Simulation summary

compound & space group & system & method & remark & surface energy σ [J/m²] \\
\hline
TaMoN$_2$ & P-3m1, #164 & (10-10)-oriented surface, 5.0 Å film & PBEsol & doubtful: it includes the strain energy of another functional's geometry & 2.2 \\
Hf$_3$N$_2$ & R3m, #160 & (11-20)-oriented surface, 4.8 Å film & SevenNet-0 (machine-learned potential) & - & 1.7 \\